We ran r2SCAN+rVV10 on Ge(111):Cl (1 ML Cl on the top Ge atoms) after adsorption of 21.7 O per nm² (lateral cell area of 1.25 nm²) (remark: a rebuilt layer, which a real surface needn't reach) and found that its mean Bader charge (added O bonded to 2 Ge, with at least one of those over 0.6 Å above it) is -1.27 e and its mean O-Ge bond length (added O bonded to 2 Ge, with at least one of those over 0.6 Å above it) is 1.752 Å.
When diamond(111), with one H on each top C atom, after replacing 1.1 H per nm² by F (lateral cell area of 0.88 nm²) is calculated with r2SCAN+rVV10, the mean Bader charge (added F bonded to 1 C) is -0.68 e and the mean F-C bond length (added F bonded to 1 C) is 1.424 Å.